1. triclinic barium bismuth fluoride (BaBi2F12) (P-1, no. 2), oxygen dopant on a fluorine site (O_F) (site 4 of 6), sublattice concentration 1/24: DFT-LDA substitutional energy 3.26 eV
2. tetragonal Y-Au-Ga compound Y3Au2Ga (P4/mmm, no. 123), neutral yttrium interstitial (Y_i), 24-atom host supercell, chemical potentials taken from the elemental phases: DFT (PBEsol) E_form 3.86 eV
3. Sc2HfGa5 (I4mm), neutral Ga-on-Hf antisite, 64-atom cell, from the pure elements: PET-OMAD-S (machine-learned potential) E_form 0.88 eV
4. orthorhombic strontium oxide (SrO3) (Aea2, no. 41), (100) slab, slab thickness = 8.8 Å: mBEEF (remark: doubtful: it includes the strain energy of another functional's geometry) surface formation energy 0.53 J/m²
5. orthorhombic Ba-Ca compound Ba5Ca(010) surface (Amm2, no. 38), slab thickness = 6.4 Å: HSE06 hybrid DFT (remark: doubtful: it includes the strain energy of another functional's geometry) surface formation energy 0.32 J/m²
6. WC-type NbN (P-6m2, no. 187), germanium dopant on a niobium site (Ge_Nb), sublattice concentration 1/18: BEEF-vdW substitutional energy 4.51 eV
7. cubic Au-Cu compound AuCu(110) surface (Pm-3m, no. 221), slab thickness = 6.5 Å: r2SCAN meta-GGA surface formation energy 1.16 J/m²
8. Hf5Ge4 (P63/mcm), neutral Ge vacancy (8-fold site), 36-atom cell, Ge-rich: TPSS (remark: doubtful: it includes the strain energy of another functional's geometry) E_form 1.20 eV
9. orthorhombic Ni-In-Sn compound Ni2InSn (Pmm2, no. 25), neutral vacancy on the tin sublattice (V_Sn) (site 1 of 3), 24-atom host supercell, chemical potentials taken from the elemental phases: r2SCAN meta-GGA E_form 2.45 eV
10. monoclinic Hf-Co-Ni compound Hf2CoNi6(001) surface (C2/m, no. 12), slab thickness = 5.9 Å: PET-OMat-S (machine-learned potential) surface formation energy 2.20 J/m²
11. cubic Ta-Ir compound Ta3Ir (Pm-3n, no. 223), platinum dopant on an iridium site (Pt_Ir), sublattice concentration 1/8: DFT (PBEsol) electronic density of states near the Fermi level (within about 0.4 eV) 0.615 states/eV per atom
12. Cr3Si4 (I4/mmm), (110) surface, 8.5 Å film: r2SCAN+rVV10 surface formation energy 2.19 J/m²
13. palladinite (PdO), neutral hydrogen in an interstitial position (H_i), 32-atom supercell: vdW-DF theoretical energy separation between the highest filled and lowest empty states 0.000 eV
14. BaYB12 (Fm-3m), neutral B vacancy, 56-atom cell: r2SCAN+D3(BJ) electronic density of states near the Fermi level (within about 0.4 eV) 0.094 states/eV per atom
15. trigonal titanium indium oxide (Ti6In2O) (P-3m1, no. 164), (10-10) slab, slab thickness = 10.2 Å: r2SCAN meta-GGA surface formation energy 1.74 J/m²
16. Sn5Ge7 (P2), neutral Sn vacancy (site 4 of 4), 24-atom cell: HSE06 hybrid DFT electronic density of states near the Fermi level (within about 0.4 eV) 0.201 states/eV per atom
17. hexagonal TaB2, phosphorus dopant on a boron site (P_B), sublattice concentration 1/16: DFT (PBEsol) electronic density of states near the Fermi level (within about 0.4 eV) 0.355 states/eV per atom
18. orthorhombic cesium rubidium palladium selenide (CsRbPdSe2) (Imm2, no. 44), (100) slab, slab thickness = 15.3 Å: DFT (PBEsol) (remark: doubtful) electron work function 2.66 eV
19. tetragonal Pt-In compound PtIn2(101) surface (I4/mcm, no. 140), slab thickness = 10.6 Å: r2SCAN meta-GGA surface formation energy 0.80 J/m²
20. TaCo2Al (Fm-3m), Nb substituting for Co, 1 in 16: PET-OMat-S (machine-learned potential) substitutional energy 2.00 eV
21. tetragonal titanium oxide (Ti3O4) (I4/mmm, no. 139), nitrogen dopant on an oxygen site (N_O) (4-fold site), sublattice concentration 1/20: HSE06 hybrid DFT (remark: doubtful: the cells may differ in a second way, such as a distortion that only some of them made, so their differences needn't come from the stated change) electronic density of states near the Fermi level (within about 0.4 eV) 0.208 states/eV per atom
22. tetragonal yttrium iron arsenide (YFe4As2) (P4_2/mnm, no. 136), (100) slab, slab thickness = 7.1 Å: HSE06 hybrid DFT (remark: doubtful) electron work function 4.64 eV
23. cubic francium rubidium lutetium fluoride (Fr2RbLuF6) (Fm-3m, no. 225), (110) slab, slab thickness = 10.2 Å: r2SCAN meta-GGA theoretical Eg (direct) 5.098 eV
24. BeCdSn2As4 (I-4), (100) surface, 8.7 Å film: r2SCAN meta-GGA surface formation energy 0.81 J/m²
25. tetragonal Ru-Co-Ni-Al compound Ru3CoNi2Al6 (I4/mmm, no. 139), neutral ruthenium on the aluminum site (Ru_Al) (8-fold site), 24-atom supercell: r2SCAN meta-GGA electronic density of states near the Fermi level (within about 0.4 eV) 0.362 states/eV per atom, spin polarization P close to the Fermi level 0.75 %, total magnetization of the cell 3.577 μB, maximum atom-resolved spin moment 1.625 μB
26. monoclinic titanium tin nitride (Ti3Sn2N5) (C2/m, no. 12), (100) slab, slab thickness = 10.0 Å: r2SCAN meta-GGA (remark: doubtful: it includes the strain energy of another functional's geometry) surface formation energy -0.79 J/m²
27. orthorhombic magnesium cadmium telluride (MgCdTe2) (Pmn2_1, no. 31), (100) slab, slab thickness = 11.4 Å: HISS theoretical band gap Eg 3.14 eV
28. tetragonal barium tin fluoride (Ba4SnF10) (I4/m, no. 87): r2SCAN meta-GGA formation energy from the elements -3.82 eV/atom
29. Zr-Ti-Cu compound Zr2TiCu, (110) slab, about 11 Å thick, with silver in place of the outermost copper: DFT (PBEsol) average distance from each atom to its closest neighbor 2.813 angstrom, thickness t measured between outermost atomic centres 8.816 angstrom, first-neighbor distance from a substitutional site to the film's host atoms 2.847 angstrom
30. GaAl3As2Sb2 (P-4m2), Sn substituting for Ga, 1 in 4: r2SCAN+SOC substitutional energy 1.50 eV
31. monoclinic cesium potassium indium iodide (CsKIn2I4) (P2/m, no. 10), neutral potassium on the indium site (K_In) (site 2 of 2), 32-atom host supercell, chemical potentials taken from the elemental phases: DFT (PBEsol) E_form -2.23 eV
32. monoclinic lithium manganese bromide (Li2MnBr5) (Cm, no. 8), nickel dopant on a manganese site (Ni_Mn), sublattice concentration 1/4: HSE06 hybrid DFT cell parameter a 10.58 angstrom, unit-cell edge length b 8.707 angstrom, lattice constant c 6.230 angstrom, avg. dopant–NN distance (5 neighbors) 2.398 angstrom, relative variation of the volume per atom -1.277 %